Computed values

Calculations on Au substituting for Pd (4-fold site) in Pd7BiAs2 [Fmmm] (1 in 21) with BEEF-vdW yield a density of electronic states g(E) within roughly 0.4 eV on either side of the Fermi level of 0.482 states/eV per atom. With PBEsol, we obtain for Co3CuAu5In6 [Cm] (close pair) a density of electronic states g(E) within roughly 0.4 eV on either side of the Fermi level of 0.773 states/eV per atom, a spin polarization near the Fermi level of -39.36 %, a maximum spin magnetic moment on a single atom of 1.021 μ_B and a pair association energy (negative favors association) of 0.084 eV.